Calculated properties

r2SCAN run on orthorhombic TiTa3Si2 (No. 22), (012) facet finished: vacuum work function = 4.15 eV
r2SCAN+rVV10 run on orthorhombic CsZr4N5 (No. 65), (110) facet finished: vacuum work function = 1.56 eV
r2SCAN run on orthorhombic ScZr2N3 (No. 62), (102) facet finished: vacuum work function = 1.95 eV
r2SCAN run on tetragonal FeNi6Si (No. 123), (112) facet finished: vacuum work function = 5.03 eV
r2SCAN run on orthorhombic Ni2PtGa3 (No. 19), (101) facet, no spin finished: vacuum work function = 4.68 eV
r2SCAN run on Ti9O2N4 (P-3c1), (10-12) surface finished: vacuum work function = 3.07 eV
LDA run on monoclinic Pt5Si4 (No. 11), (011) facet finished: vacuum work function = 5.14 eV
r2SCAN run on CuBe2 (Fd-3m), (100) surface finished: vacuum work function = 4.85 eV
r2SCAN+rVV10 run on Hf2Pt2SnGe (Pmn21), (120) surface finished: vacuum work function = 4.55 eV
r2SCAN run on tetragonal MgFe2Ir2 (No. 129), (001) facet finished: vacuum work function = 2.91 eV
r2SCAN+rVV10 run on LiMg3Ir2GaGe (P-3m1), (0001) surface finished: vacuum work function = 2.91 eV
r2SCAN run on tetragonal ErPt5Ga2 (No. 139), (116) facet finished: vacuum work function = 4.74 eV
r2SCAN run on tetragonal Zr2Ni2Sn (No. 127), (100) facet, no spin finished: vacuum work function = 3.68 eV
r2SCAN run on Ni4IrPd3 (P4/mmm), (101) surface finished: vacuum work function = 4.67 eV
r2SCAN run on tetragonal Ni2Pt2Zn3Ge (No. 123), (001) facet, no spin finished: vacuum work function = 4.66 eV
r2SCAN run on orthorhombic Sc5Pt2In4 (No. 55), (310) facet finished: vacuum work function = 3.92 eV